Computed values

With HSE06 with spin–orbit coupling, we obtain for Zn0.25Mg0.75S0.6875Te0.3125/Hg0.5625Mg0.4375Se on MgS0.5625Te0.4375(001) an electron barrier from the first layer into the second of -1.47 eV, a hole barrier from the first layer into the second of 0.0141 eV, a calculated first layer's gap of 2.61 eV and a calculated second layer's gap of 1.15 eV. With HSE06 with spin–orbit coupling, we obtain for the GaSb/In0.25Ga0.75As0.25Sb0.75 interface on GaSb(001) an electron barrier from the first layer into the second of -0.333 eV, a hole barrier from the first layer into the second of 0.0660 eV, a calculated first layer's gap of 0.589 eV and a calculated second layer's gap of 0.323 eV.